First-principles data

compound & method & isochoric specific heat at 298 K [J/(g K)] \\
\hline
monoclinic PrAl₃(BO₃)₄ & r²SCAN & 0.640 \\